titanium disilicide (space group No. 63), W diffusing by the vacancy mechanism, on Ti's site, paired with a vacancy of Ti, axes a < c < b; RPBE on r²SCAN geometries (remark: not checked against measurements; an upper bound; activation energies built on it missed their lab check); migration barrier (along [100]): 5.07 eV; upper bound on the migration barrier (within the (010) plane): 5.14 eV; upper bound on the migration barrier (in all three dimensions): 6.46 eV; top of the highest hop in which the guest moves (above the lowest guest-vacancy pair): 4.11 eV